Calculated properties

W(110) (clean surface), reaction [C4H9S]* + WOCl4 → Cl* + [C4H9S]WOCl3 at a full inhibitor layer of butanethiol (bound by BuSH → C4H9S* + ½ H2; 6.1 per nm²), 1.48 nm² cell, gas at 10 Pa by transition-state theory on optB88-vdW//r2SCAN+rVV10 (remark: not checked against measurements; from a constrained structure, not a true saddle; the adsorbed precursor is ionized, so this holds only at about one per cell; the top may be a constrained point on the way into the layer; with estimated vibrations) → log10(k/s⁻¹) from the adsorbed state at 400 °C -22.1
disordered RuO2 layer on Ru(0001), with 3.8 OH per nm² (a model of ruthenium's native oxide), reaction Ru(chd)(CO)3 → RuC9H8O3* (in which its C bonds to the surface's O; Ru(chd)(CO)3 = tricarbonyl(1,3-cyclohexadiene)ruthenium), 1.57 nm² cell by r2SCAN+rVV10 (remark: this method missed its lab check on barriers; a lower, reacted state exists; one patch of a glass that a learned potential made) → ΔE‡ (from the adsorbed state) 0.36 eV
Cu(111) (clean surface), reaction Ru(tmm)(CO)3 → Ru(tmm)(CO)2* + CO* (Ru(tmm)(CO)3 = tricarbonyl(trimethylenemethane)ruthenium) at a full inhibitor layer of HCOOH (bound by HCOOH → CHO2* + ½ H2; 6.7 per nm²), less one molecule per cell,, 1.48 nm² cell by optB88-vdW//r2SCAN+rVV10 (remark: not checked against measurements; the inhibitors move aside, over an unknown barrier) → reaction energy to the adsorbed products, relative to the separated reactants -0.02 eV
β-Si3N4(0001) (surface coverage per nm²: 6.0 Cl, 6.0 NH), MoF6 adsorbed, 1.50 nm² cell, gas at 10 Pa by transition-state theory on optB88-vdW//r2SCAN+rVV10 (remark: not checked against measurements) → log10(equilibrium coverage) of the molecularly adsorbed species at 250 °C, as a fraction of sites and with reactions neglected -9.1
amorphous HfO2 with 6.7 OH per nm², reaction O-H* + LaCp3 → O-La(C5H5)2* + CpH (LaCp3 = tris(cyclopentadienyl)lanthanum) at a full inhibitor layer of aniline (bound by aniline + OH* → C6H6N* + H2O; 4.2 per nm²), less one molecule per cell,, 1.19 nm² cell by rev-vdW-DF2//r2SCAN+rVV10 (remark: not checked against measurements; a surface atom is drawn up, over an unknown barrier; an unconfirmed saddle; one patch of a glass that a learned potential made) → transition-state energy relative to the separated reactants 1.05 eV, ΔE‡ (from the adsorbed state) 1.98 eV, ΔE‡ shift of the TS level by the inhibitor (inhibited − uninhibited, best site on each) 1.92 eV
wurtzite CoO(0001) with 5.7 bridging OH per nm² (a model of cobalt's native oxide), reaction O-H* + Ru(EtCp)2 → O-Ru(EtCp)* + EtCpH (Ru(EtCp)2 = bis(ethylcyclopentadienyl)ruthenium) at a full inhibitor layer of butylphosphonic acid (bound by BuPO3H2 → PC4H10O3* + H*; 2.8 per nm²), 1.40 nm² cell, gas at 10 Pa by transition-state theory on HSE06-D3(BJ)//r2SCAN+rVV10 (remark: not checked against measurements; an unconfirmed saddle; other bonds change too; the separated products may be too high; with estimated vibrations) → log10 of the net turnover frequency in s⁻¹ at 150 °C, neglecting competing reactions -43.2, log10 of the net turnover frequency in s⁻¹ at 250 °C, neglecting competing reactions -35.1, log10 of the net turnover frequency in s⁻¹ at 350 °C, neglecting competing reactions -29.7
amorphous Ta2O5 with 4.7 OH per nm², carrying the product of O-H* + MoOF4 → O-MoOF3* + HF, reaction MoOF3* + H2 → MoHOF2* + HF, 1.27 nm² cell, gas at 10 Pa by transition-state theory on optB88-vdW//r2SCAN+rVV10 (remark: not checked against measurements; an unconfirmed saddle; one patch of a glass that a learned potential made; the precursor's own reaction is doubtful; the slab has a lower form; with estimated vibrations) → log10 of the net turnover frequency in s⁻¹ at 150 °C, neglecting competing reactions -13.4, log10 of the net turnover frequency in s⁻¹ at 250 °C, neglecting competing reactions -9.9, log10 of the net turnover frequency in s⁻¹ at 350 °C, neglecting competing reactions -7.7, log10 of the net turnover frequency in s⁻¹ at 450 °C, neglecting competing reactions -6.2
Pt(111) (clean surface), reaction MoCl5 → MoCl4* + Cl* at a full inhibitor layer of butanal (bound by butanal → C4H7O* + ½ H2; 5.4 per nm²), 1.67 nm² cell, gas at 10 Pa by transition-state theory on r2SCAN+rVV10 (remark: not checked against measurements; a product has no bond to the surface, and might desorb; the adsorbed precursor is ionized, so this holds only at about one per cell; the inhibitors move aside, over an unknown barrier; the product can fall back, so it assumes a further step that takes 1 s; the reference layer relaxed to a lower form; with estimated vibrations) → log10 of the net turnover frequency in s⁻¹ at 250 °C, neglecting competing reactions -9.7, log10 of the net turnover frequency in s⁻¹ at 400 °C, neglecting competing reactions -10.6, log10 of the net turnover frequency in s⁻¹ at 550 °C, neglecting competing reactions -11.1
bare β-Mo2N(001), HfCl4 adsorbed, 1.44 nm² cell by transition-state theory on optB88-vdW//r2SCAN+rVV10 (remark: not checked against measurements; its electronic state is in doubt; r2SCAN+rVV10's magnetism here may be an artefact; the slab has a lower form) → Arrhenius activation energy of molecular desorption at 250 °C 3.41 eV, log10 of the rate coefficient for molecular desorption in s⁻¹ at 150 °C -22.2, log10 of the rate coefficient for molecular desorption in s⁻¹ at 250 °C -14.4, log10 of the rate coefficient for molecular desorption in s⁻¹ at 350 °C -9.1, log10 of the rate coefficient for molecular desorption in s⁻¹ at 450 °C -5.4
dimerized Si(100)-(2×1) surface saturated with one H atom per dimer atom, reaction Si-H* + Ru(dmpd)2 → Si-Ru(dmpd)* + Hdmpd (with further changes of bonds; Ru(dmpd)2 = bis(2,4-dimethylpentadienyl)ruthenium), 1.18 nm² cell, gas at 10 Pa by transition-state theory on HSE06-D3(BJ)//r2SCAN+rVV10 (remark: r2SCAN+rVV10 missed its lab check on sticking probabilities; a lower path may exist; crowded by its periodic images; the saddle may be that of another motion) → log10(k/s⁻¹) from the adsorbed state at 250 °C -0.1, decadic logarithm of the reverse reaction rate constant, k in s⁻¹, at 250 °C -0.1, log10 γ (γ = reaction probability per collision) at 250 °C -11.6
amorphous Al2O3 with 7.2 OH per nm², reaction O-H* + MoO2Cl2 → O-MoO2Cl* + HCl at a full inhibitor layer of trimethoxy(phenyl)silane (bound by SiPh(OMe)3 + H* → SiC8H11O2* + CH4O; 1.8 per nm²), less one molecule per cell,, 1.11 nm² cell by rev-vdW-DF2//r2SCAN+rVV10 (remark: not checked against measurements; one patch of a glass that a learned potential made; the slab has a lower form) → reaction energy to the adsorbed products, relative to the separated reactants -0.92 eV, reaction energy including product desorption, relative to the separated reactants -0.63 eV
GaN(0001), with OH on three in four of the top Ga atoms and H2O on the rest, reaction O-H* + Hf(NMe2)4 → O-Hf(NMe2)3* + HNMe2 (with further changes of bonds; Hf(NMe2)4 = tetrakis(dimethylamido)hafnium), 1.05 nm² cell by r2SCAN+rVV10 (remark: the polar slab has an unscreened field; the slab has a lower form) → Bader partial charge on the reacting O atom in the transition-state structure -1.33 e, Bader partial charge on the reacting H atom in the transition-state structure 0.56 e, Bader partial charge on the reacting Hf atom in the transition-state structure 2.47 e, Bader partial charge on the reacting N atom in the transition-state structure -1.23 e
α-cristobalite SiO2(101) with 4.9 Si-H per nm², tetrakis(ethylmethylamido)hafnium adsorbed, 1.63 nm² cell by transition-state theory on rev-vdW-DF2//r2SCAN+rVV10 (remark: not checked against measurements) → log10 of the rate coefficient for molecular desorption in s⁻¹ at 150 °C 12.8
amorphous WO3 with 4.1 OH per nm² (a model of tungsten's native oxide), carrying the product of O-H* + Ru(dmbd)(CO)3 → O-Ru(CO)3(dmbd·H)*, H2 adsorbed, 1.46 nm² cell by r2SCAN+rVV10 (remark: one patch of a glass that a learned potential made) → min. d(H···H) between adsorbate and surface 2.20 Å, Bader charge of the adsorbate 0.01 e
bare TiN(100), reaction [C4H9S]* + AlH3(NMe3) → H* + [C4H9S]AlH2(NMe3) (AlH3(NMe3) = trihydrido(trimethylamine)aluminium) at a full inhibitor layer of butanethiol (bound by BuSH → C4H9S* + ½ H2; 5.6 per nm²), 1.78 nm² cell, gas at 10 Pa by transition-state theory on optB88-vdW//r2SCAN+rVV10 (remark: not checked against measurements; a higher saddle may lie on the way; from a constrained structure, not a true saddle; other bonds change too; the reference layer relaxed to a lower form; the top is only an upper limit; the top may be a constrained point on the way into the layer; with estimated vibrations) → decadic logarithm of the reverse reaction rate constant, k in s⁻¹, at 250 °C 5.2
hydroxylated monoclinic ZrO2(-111), with 4.5 bridging OH per nm², reaction MoCl5 → MoCl4* + Cl* at a full inhibitor layer of butanal (bound by butanal + H* → C4H9O*; 3.0 per nm²), less one molecule per cell,, 1.33 nm² cell by r2SCAN+rVV10 (remark: an unconfirmed saddle) → reacting Mo-O distance at the transition state 1.70 Å, reacting Cl-Zr distance at the transition state 2.60 Å, reacting Mo-Cl distance at the transition state 3.71 Å
Ru(0001) (clean surface), tetrakis(dimethylamido)hafnium adsorbed on a full inhibitor layer of octylphosphonic acid (bound by OctPO3H2 → PC8H18O3* + ½ H2; 5.7 per nm²), 1.57 nm² cell by r2SCAN+rVV10 → smallest separation between an Hf atom of the molecule and an H atom of an inhibitor 3.40 Å, vertical position of the precursor's Hf atom relative to the topmost non-hydrogen atom of the unperturbed layer, positive above 3.1 Å, Bader charge of the adsorbate 0.02 e
amorphous InGaZnO4 with 6.9×10¹⁴ OH/cm², reaction O-H* + MoF6 → O-MoF5* + HF (with that O pulled off the surface in the product's settled form), 1.16 nm² cell by ωB97M-V//r2SCAN+rVV10 (remark: r2SCAN+rVV10 missed its lab check on barriers; one patch of a glass that a learned potential made; other bonds change too; the slab has a lower form) → transition-state energy relative to the separated reactants -1.15 eV
AlN(0001) with 0.75 ML NH2 + 0.25 ML NH3 on the surface Al atoms, reaction Mo(PhEt)2 → Mo(PhEt)* + PhEt (Mo(PhEt)2 = bis(ethylbenzene)molybdenum), 1.00 nm² cell, gas at 10 Pa by transition-state theory on HSE06-D3(BJ)//r2SCAN+rVV10 (remark: r2SCAN+rVV10 missed its lab check on sticking probabilities; a higher saddle may lie on the way; a lower path may exist; an unconfirmed saddle; from a constrained structure, not a true saddle; the polar slab has an unscreened field) → Arrhenius activation energy for reaction from the adsorbed state (250 °C) 2.12 eV, log10(k/s⁻¹) from the adsorbed state at 250 °C -6.2
bare Ir(111), reaction MoF6 → MoF5* + F*, 1.02 nm² cell, gas at 10 Pa by transition-state theory on optB88-vdW//r2SCAN+rVV10 (remark: r2SCAN+rVV10 missed its lab check on sticking probabilities; a higher saddle may lie on the way; the adsorbed molecule has a nearly broken bond; the saddle may be that of another motion) → Arrhenius activation energy for reaction from the adsorbed state (250 °C) 0.22 eV, log10(k/s⁻¹) from the adsorbed state at 250 °C 10.7, log10 of forward reaction events per site per second at 250 °C, disregarding the reverse reaction 1.4
Cu2O(100) with 5.6 bridging OH per nm² (a model of copper's native oxide), carrying the product of O-H* + Ru(EtCp)(NC4H4) → O-Ru(EtCp)* + pyrrole, H2 adsorbed, 1.43 nm² cell by r2SCAN+rVV10 (remark: the precursor's own reaction is doubtful) → adsorption-induced change in cell dipole moment, positive with the positive end outward 0.00 e Å, ΔE_ZPE of adsorption 0.06 eV, harmonic ΔS of adsorption at 250 °C and 1 bar -80 J/(mol K)
Mo(110) (clean surface), Mo(CO)6 adsorbed on a full inhibitor layer of diethyl sulfide (bound by Et2S → C2H5S* + C2H5*; 2.6 per nm²), 1.54 nm² cell by rev-vdW-DF2//r2SCAN+rVV10 (remark: not checked against measurements) → molecular adsorption energy (negative if bound) -0.49 eV
hydroxylated wz-ZnO(0001) slab with a bridging OH surface density of 5.6 nm⁻², HfCl4 adsorbed on a full inhibitor layer of aniline (bound by aniline + OH* → C6H6N* + H2O; 4.9 per nm²), less one molecule per cell,, 1.44 nm² cell, gas at 10 Pa by transition-state theory on r2SCAN+rVV10 (remark: not checked against measurements; the polar slab has an unscreened field; with estimated vibrations) → log10(equilibrium coverage) of the molecularly adsorbed species at 250 °C, as a fraction of sites and with reactions neglected -8.0
hydroxylated h-La2O3(0001) with 10.0 OH nm⁻², reaction [C6H5N]H* + Hf(NMe2)4 → [C6H5N]Hf(NMe2)3* + HNMe2 (Hf(NMe2)4 = tetrakis(dimethylamido)hafnium) at a full inhibitor layer of aniline (bound by aniline + OH* → C6H6N* + H2O; 3.3 per nm²), 1.20 nm² cell, gas at 10 Pa by transition-state theory on optB88-vdW//r2SCAN+rVV10 (remark: not checked against measurements; a higher saddle may lie on the way; an unconfirmed saddle; other bonds change too; the slab has a lower form; the surface has many forms, and lower ones may exist; the true top may be higher; with estimated vibrations) → log10 of the net turnover frequency in s⁻¹ at 150 °C, neglecting competing reactions -15.5, log10 of the net turnover frequency in s⁻¹ at 250 °C, neglecting competing reactions -13.9, log10 of the net turnover frequency in s⁻¹ at 350 °C, neglecting competing reactions -12.7